The reaction La* + 3 Cl* + 2 CH3OH(g) → La vacancy + LaCl(OCH3)2(g) + 2 HCl(g) at a top La atom (originally bonded to 8 Cl) on LaCl$_{3}$(10-10) (1.96 nm² surface cell) was studied in ωB97M-V//r2SCAN+rVV10 (remark: r2SCAN+rVV10 missed its lab check on which materials etch), where its overall reaction energy, normalised to the number of atoms removed equals 6.47 eV.
Within optB88-vdW//rev-vdW-DF2, Al(Me-amd)(C2H5) adsorbed on Al/Cu-terminated η2-CuAl(001) (axes b < c < a) (Me-amd: N,N'-dimethylacetamidinate) (remark: the same calculation in rev-vdW-DF2 missed its lab check) is found to have a formation energy w.r.t. Al(s) + CH$_{4}$(g) + NH$_{3}$(g) + H$_{2}$(g) of 2.20 eV.
An O atom (bonded to 4 Zn; 3.66 Å from the defect) at interstitial H (charge -1; as H on metal; nearest metals Ga at 1.6 Å, Zn at 2.2 Å, Ga at 2.5 Å, Zn at 2.9 Å and Zn at 3.0 Å) in amorphous Ga-Zn oxide (Ga:Zn = 1:1) was studied in LAK on r2SCAN geometries (remark: such values missed their lab check; a learned potential made the glass; usually not the lowest form at this charge), where its ¹⁷O C_Q equals 2.74 MHz.
H$_{2}$O$_{2}$ cleavage of the Si–N bond in Si(OH)$_{3}$–N(SiH$_{3}$)$_{2}$ (Si3N4 cluster model) in aqueous solution, without O–O bond scission (with 3 extra explicit water molecules and 1 M etchant, via an associative route) was studied in r2SCAN-D4/SMD//B3LYP-D4 (remark: this method missed its lab check), where its ΔG of the reactant complex vs. separated reactants (25 °C) equals 11.8 kJ mol⁻¹, its ΔG for forming the first intermediate, an adduct, from the separate reactants at 25 °C equals 66.4 kJ mol⁻¹, its TS2 free energy referenced to the free reactants (H-transfer step, T = 25 °C) equals 84.8 kJ mol⁻¹, its Gibbs free energy change from the separated reactants to the second intermediate, an adduct, at 25 °C equals 44.9 kJ mol⁻¹, its relative Gibbs energy of TS3 (Si-N scission, 25 °C, separated reactants = 0) equals 47.6 kJ mol⁻¹ and its G(product complex) − G(separated reactants) at 25 °C equals 4.2 kJ mol⁻¹.
Within LAK on r2SCAN geometries, an O atom (bonded to 3 In; to 3 In and 1 Ga without the defect; 1.93 Å from the defect) at an O vacancy (charge +2; the missing O was bonded to 2 In and 1 Ga; nearest metals Ga at 2.1 Å, In at 2.2 Å, In at 2.3 Å, In at 3.1 Å and Zn at 3.4 Å) in amorphous oxide with a metal composition of In:Ga:Zn = 3:1:1 (remark: such values missed their lab check; a learned potential made the glass) is found to have a ¹⁷O C_Q of 4.72 MHz.
in-diffusion of F at Mo/Si-terminated tetragonal MoSi$_{2}$(110) (the most weakly bound atom of an adsorbed layer of 5.6 F atoms/nm² (3 per cell), with the others left on the surface, from its most stable site on the surface to that 2.15 to 4.3 Å deep) was studied in BEEF-vdW on rescaled rev-vdW-DF2 geometries (remark: not checked against measurements; a lower route may have been missed; the saddle leads to a state with a displaced host atom), where its overall electronic energy barrier (w/o ZPVE) equals 5.30 eV.
Interstitial K in zinc-blende ZnS [F-43m] (with the pure elements as reservoirs) was studied in rev-vdW-DF2 with HSE06 band edges (remark: a lower state may be missing; not checked against measurements), where its formation energy ΔE$_{f}$ with the Fermi level at the center of the bandgap equals 2.15 eV and its most stable charge state with the Fermi level at midgap equals 1 e.
An O atom (bonded to 1 Ga and 3 Zn; 2.97 Å from the defect) at an O vacancy (charge +2; the missing O was bonded to 1 Ga and 2 Zn; nearest metals Zn at 1.8 Å, Ga at 1.9 Å, Zn at 2.2 Å, Ga at 3.1 Å and Zn at 3.4 Å) in a-GaZnO (Ga:Zn = 1:2) was studied in r2SCAN meta-GGA (remark: such values missed their lab check; a learned potential made the glass; includes a lasting rearrangement of the glass), where its ¹⁷O C_Q equals 2.66 MHz and its asymmetry parameter η of the electric field gradient tensor equals 0.49.
Within TASK, oxygen interstitial close to the amorphous Al$_{2}$O$_{3}$/amorphous SiO$_{2}$ interface (d = 5.5 Å from interface 2 into a-Al$_{2}$O$_{3}$, bonding: 1 O (q = +2), 2 Al (q = -2)) (remark: one site in one model; includes a wider rearrangement of the stack; not converged with the cell's size; an unsure charge correction; the same calculation in HSE06 missed its lab check) is found to have a spacing of the (q/q−1) and (q+1/q) charge transition levels, U_eff = ε(q/q−1) − ε(q+1/q), at q = +1 of 0.90 eV.
Within r2SCAN meta-GGA, an In atom (bonded to 5 O; 3.53 Å from the defect) at an O vacancy (charge +2; the missing O was bonded to 4 In; nearest metals In at 2.4 Å, In at 2.4 Å, In at 2.6 Å, In at 2.7 Å and Ga at 3.3 Å) in amorphous oxide with a metal composition of In:Ga:Zn = 3:2:1 (remark: not checked against measurements; a learned potential made the glass; includes a lasting rearrangement of the glass; without the cell's charged background, about 0.2 eV higher per unit of positive charge; with the core hole its sign may differ) is found to have an initial-state contribution to the In 1s binding energy shift from the average over In atoms in the defect-free film of -0.40 eV and a defect-induced initial-state shift in the In 1s binding energy of the same atom of 0.00 eV.
Within DD-PBE0 on HSE06 geometries, C on B's site next to O on N's site in BN [F-43m] (charge -1, spin 1/2, about Cs symmetry, nucleus: N with 4 B at 1.52 to 1.57 Å, 3.53 Å from the atom with the most spin, mean of 2 alike) is found to have a ¹⁴N Fermi contact hyperfine constant of 6.22 MHz, a ¹⁴N anisotropic hyperfine constant b (A∥ = a + 2b) of 0.47 MHz, a ¹⁴N quadrupole coupling constant e²qQ/h of -0.39 MHz and a Voronoi spin population of the atom of 0.008 electrons.
Within HISS, the point defect $\mathrm{As_{O}}$ in baddeleyite (ZrO$_{2}$) (O sublattice position coordinated by 3 Zr atoms, mean separation 2.09 Å, total spin magnetization 0 μB (charge state +7), 1 μB (charge state +6)) (remark: it has rearranged away from the named sites; one charge is never the lowest (negative U); an unsure charge correction; the host also self-traps holes; such values missed their lab check) is found to have a classical (Franck-Condon) emission energy for radiative hole capture at charge +6 of 0.54 eV and a vertical photoionisation energy for hole release from charge state +7 of 5.24 eV.
A Zn atom (bonded to 5 O; to 4 O without the defect; 3.49 Å from the defect) at an O vacancy holding one H (charge -1; as H on metal; the missing O was bonded to 1 In, 1 Ga and 2 Zn; nearest metals Ga at 1.5 Å, Zn at 1.9 Å, In at 2.0 Å, Zn at 2.7 Å and Zn at 2.8 Å) in amorphous oxide with a metal composition of In:Ga:Zn = 5:1:6 was studied in HSE06 on r2SCAN geometries (remark: such values missed their lab check; a learned potential made the glass; it may ionize in a larger cell; metals trap two of the electrons, and in HSE06 such forms are almost never as stable as charge +1), where its electric quadrupole interaction constant C_Q(⁶⁷Zn) equals 15.7 MHz.
hexafluorobutadiene adsorbed on bare GaN(10-10) (adsorbed without dissociation, 1.01/nm²) was studied in rev-vdW-DF2//r2SCAN+rVV10 (remark: not checked against measurements), where its E$_{slab}$+ads − E$_{slab}$ − E$_{ads}$,free equals -3.06 eV.
Within DD-r2SCAN, the ($\mathrm{Ca_{Ga}}$–$\mathrm{Cl_{O}}$) defect complex in β-Ga$_{2}$O$_{3}$ [C2/m] (lowest-energy configuration for each charge state) (remark: the supercell may bias an open shell's anisotropy; not checked against measurements) is found to have a lowest eigenvalue of the elastic dipole tensor in charge state +2, with the Fermi level at the VBM (positive for lattice expansion) of 20.5 eV, an intermediate principal value of the elastic dipole tensor (positive = expansive) for charge state +2, Fermi level at the VBM of 25.5 eV and a maximum principal elastic dipole, charge +2, E$_{F}$ − E$_{VBM}$ = 0 (positive for expansion) of 27.5 eV.
Ir migration by the vacancy mechanism in ZrB2 [P6/mmm] (on Zr's site, paired with a vacancy of Zr) was studied in r2SCAN meta-GGA (remark: this method missed its lab check; may not be converged with the cell's size), where its Q at fixed vacancy concentration equals 4.08 eV.